Simulation summary

We ran GAM on Sc₂GeTe₄ (space group #227) and found that its min. optical phonon freq. at Γ (imag. as negative) is 49.59 1/cm.
We ran rVV10 on AgSbS₁₆F₆ (space group #15) (at 1 gigapascals) and found that its min. optical phonon freq. at Γ (imag. as negative) is 25.40 1/cm.
We ran DFT (r2SCAN) on MgHgS2 (space group C2/c) and found that its min. optical phonon freq. at Γ (imag. as negative) is 19.11 1/cm.
When Hf₃Y₄ (space group #139) is calculated with DFT (r2SCAN), the min. optical phonon freq. at Γ (imag. as negative) is 26.15 1/cm.
We ran HSE06+D3(BJ) on C₂H₇ClN₄O₅ (space group #14) and found that its min. optical phonon freq. at Γ (imag. as negative) is 48.61 1/cm.
When Sn₂Pt₂Mg₃ (space group #166) is calculated with hybrid DFT (HSE06), the min. optical phonon freq. at Γ (imag. as negative) is 48.55 1/cm.
We ran EAM (force field) on NiCoFe₂ (space group #123) (remark: doubtful: it relaxed to a cell whose proportions differ from the given one's by over 8%) and found that its min. optical phonon freq. at Γ (imag. as negative) is 192.1 1/cm.
We ran DFT (r2SCAN) on HfPo (space group #194) and found that its min. optical phonon freq. at Γ (imag. as negative) is 73.22 1/cm.